When (HF)₄(ClF) (Cm) is calculated with HSE06 hybrid DFT, the theoretical minimum direct energy gap is 5.52 eV.
When Y₂Cu₃ (I4/mmm) is calculated with a learned potential, on a structure that the potential relaxed and DFT didn't, the equilibrium volume V_0 from ML force field relaxation only (no DFT relaxation) is 18.72 Å³/atom, the formation energy from a machine-learning potential on its own relaxed structure without DFT relaxation is -0.181 eV/atom and the MLIP energy above competing phases (MLIP-relaxed structure, no DFT relaxation) is 64 meV atom⁻¹.
We ran linear response in PBEsol on HgInPb (P3m1) and found that its EPC constant λ is 1.47.
When Li₂(NO₂)(NO₃) (C2) is calculated with r2SCAN+D4, the V/N is 10 Å³/atom.
We ran Boltzmann equation in PET-MAD, on a structure that the potential relaxed and DFT didn't on K₂Na₃InO₄ (Pmc2₁) (temperature: 300) and found that its mean LTC at room temperature (phonon Boltzmann equation, machine-learned force field) is 0.98 W m-1 K-1, its MLIP-BTE lattice thermal conductivity κ_L in the best-conducting direction at room temperature is 1.10 W m-1 K-1, its smallest principal value of the MLIP-based BTE lattice thermal conductivity tensor at room temperature is 0.76 W m-1 K-1, its max-to-min anisotropy ratio of the phonon thermal conductivity at room temperature from BTE calculations with a machine-learned force field is 1.44, its direction-averaged LTC in the isotopically pure limit at room temperature (MLP-based phonon BTE) is 0.98 W m-1 K-1 and its MLIP-BTE average phonon linewidth normalized by frequency at room temperature is 5.1 %.
When NaBP2O7 (P21/c) is calculated with r2SCAN, of the electrons alone, at long wavelengths, the birefringence magnitude is 0.036 and the index of refraction is 1.519.
We ran r2SCAN meta-GGA on NaLi₂P₂ (I4/mmm) and found that its crystal density is 1.91 g/cm3, its energy relative to the most stable decomposition products is 54 meV atom⁻¹, its cohesive energy (E_coh) is 2.80 eV/atom and its density of states at the Fermi energy is 0.27 per eV per atom.
We ran r2SCAN+rVV10 on PtNbNBr₄ (P4) and found that its formation enthalpy is -0.4 eV/atom.